Relaxed structures from a DFT study of Be on Al's site next to Mg on Al's site in AlN (P63mc)

They can include metastable forms, forms that only their symmetry keeps from distorting, and reference structures, such as a clean host or a free molecule. Many lattices were held, and may come from another functional. Learned potentials proposed many of the starting structures, and made any amorphous part.

A supercell with the defect (78 Al, 1 Be, 1 Mg and 80 N atoms, charge -1, net moment 1 μB), relaxed in HSE06:
160
Lattice="-12.4285 0 0 6.2142 -5.3817 9.9579 -1.5536 13.4542 0" pbc="T T T"
Al -3.109 1.803 -0.001
Al -10.872 4.474 0.001
Al -7.771 4.484 0.004
Al -12.421 7.168 0.001
Al -9.323 7.182 0.004
Al -6.218 7.177 0.003
Al -1.533 9.834 0.026
Al -7.775 9.871 -0.001
Al -4.656 9.869 0
Be -12.351 12.603 0.009
Al -6.221 12.559 0.001
Al -3.125 12.592 0.026
N -10.889 -0.905 1.854
N -7.768 -0.895 1.902
N -4.664 -0.897 1.903
N -1.568 -0.891 1.92
N -9.318 1.792 1.9
N -6.214 1.795 1.9
N -3.111 1.798 1.902
N -0.007 1.796 1.9
N -10.874 4.482 1.9
N -7.767 4.487 1.905
N -4.661 4.483 1.895
N -1.554 4.484 1.901
N -9.318 7.173 1.905
N -6.216 7.174 1.902
N -3.106 7.173 1.895
N 0.001 7.169 1.902
N -1.556 9.85 1.92
N -10.877 9.859 1.901
N -7.769 9.867 1.896
N -4.66 9.866 1.899
Al -10.88 0.878 2.446
Al -10.895 11.665 2.447
Al -7.77 0.896 2.487
Al -4.662 0.897 2.491
Al -1.555 0.906 2.494
Al -9.321 3.582 2.488
Al -6.213 3.588 2.492
Al -3.109 3.591 2.493
Al 0.001 3.585 2.487
Al -10.872 6.275 2.492
Al -7.768 6.278 2.511
Al -4.659 6.276 2.486
Al -1.554 6.277 2.492
Al -9.323 8.972 2.489
Al -6.217 8.973 2.486
Al -3.114 8.963 2.498
Al 0.007 8.963 2.496
Al -7.775 11.661 2.489
Al -4.669 11.657 2.496
Al -1.543 11.666 2.46
N -9.327 -1.789 4.369
N -6.214 -1.794 4.391
N -3.109 -1.794 4.393
N -0.003 -1.795 4.377
N -7.766 0.899 4.391
N -4.658 0.895 4.391
N -1.556 0.901 4.393
N 1.55 0.893 4.369
N -9.325 3.585 4.386
N -6.206 3.585 4.387
N -3.108 3.59 4.393
N 0 3.589 4.39
N -7.765 6.28 4.415
N -4.65 6.274 4.372
N -1.553 6.278 4.39
N 1.55 6.277 4.388
N -9.32 8.978 4.386
N -6.213 8.982 4.373
N -3.112 8.966 4.396
N 0.001 8.966 4.395
Al -7.772 -0.9 4.97
Al -4.662 -0.899 4.983
Al -1.553 -0.898 4.973
Al 1.55 -0.897 4.963
Al -9.327 1.789 4.972
Al -6.212 1.793 4.983
Al -3.109 1.796 4.983
Al 0.004 1.793 4.97
Al -7.766 4.471 5
Al -4.662 4.493 4.99
Al -1.553 4.485 4.983
Al 1.557 4.485 4.982
Al -9.331 7.185 5.002
Al -6.191 7.189 4.985
Al -3.11 7.171 4.992
Al 0 7.172 4.987
Al -7.763 9.862 4.987
Al -4.666 9.865 4.992
Al -1.555 9.867 4.974
Al 1.555 9.874 4.974
N -6.089 7.248 6.828
N -6.206 -3.591 6.887
N -3.093 -3.568 6.887
N 0.001 -3.584 6.876
N 3.096 -3.563 6.875
N -7.766 -0.901 6.875
N -4.656 -0.901 6.883
N -1.551 -0.89 6.877
N 1.547 -0.895 6.871
N -6.199 1.771 6.881
N -3.106 1.796 6.883
N -0.001 1.795 6.875
N 3.095 1.772 6.876
N -7.763 4.368 6.87
N -4.659 4.491 6.89
N -1.553 4.482 6.884
N 1.554 4.483 6.885
N -3.088 7.174 6.886
N -0.016 7.174 6.886
N 3.012 7.236 6.871
Mg -7.726 6.301 7.423
Al -6.211 -1.802 7.47
Al -3.1 -1.792 7.475
Al -0.002 -1.794 7.464
Al 3.103 -1.783 7.463
Al -7.766 0.894 7.461
Al -4.654 0.888 7.473
Al -1.552 0.901 7.467
Al 1.547 0.893 7.465
Al -6.211 3.571 7.469
Al -3.113 3.594 7.475
Al 0.002 3.589 7.468
Al 3.114 3.573 7.464
Al -4.662 6.306 7.506
Al -1.557 6.279 7.477
Al 1.548 6.29 7.469
Al -6.19 8.956 7.505
Al -3.106 8.968 7.469
Al 0.001 8.972 7.463
Al 3.095 8.982 7.466
N -4.65 -4.534 9.396
N -1.545 -4.481 9.368
N 1.555 -4.481 9.369
N 4.654 -4.471 9.373
N -6.21 -1.805 9.372
N -3.104 -1.8 9.375
N 0 -1.79 9.367
N 3.105 -1.786 9.366
N -4.655 0.89 9.374
N -1.555 0.899 9.369
N 1.551 0.9 9.368
N 4.664 0.893 9.367
N -6.207 3.575 9.374
N -3.115 3.595 9.375
N 0 3.591 9.371
N 3.114 3.592 9.373
N -4.699 6.313 9.397
N -1.56 6.282 9.377
N 1.559 6.283 9.378
N -7.694 6.322 9.626
Al -6.186 -3.623 9.952
Al -3.121 -3.618 9.953
Al -0.003 -3.588 9.956
Al 1.552 -0.895 9.956
Al 4.667 -0.904 9.956
Al 3.11 1.792 9.954
Al -4.678 4.525 9.954
Al -3.141 7.176 9.955
